First-principles data

formula, system, functional, remark, activation barrier from the separately adsorbed reactants [eV]
step in which adsorbed MoO2(CH3)F and adsorbed H react to give adsorbed MoO2F and adsorbed CH4 on Mo(110), -, rev-vdW-DF2, "this method missed its lab check; the saddle is only one stage's, and another may be higher; DFT didn't follow the whole path", 0.75
reaction Ru(Me-amd)2(CO)2* + O* → Ru(CH3NC(CH2)NCH3)(Me-amd)(CO)2* + OH* on Ru(10-11), "Me-amd: N,N'-dimethylacetamidinate", r²SCAN+rVV10//rev-vdW-DF2, "the same calculation in rev-vdW-DF2 missed its lab check; the barrier may be too low, as DFT didn't follow the whole path", 1.18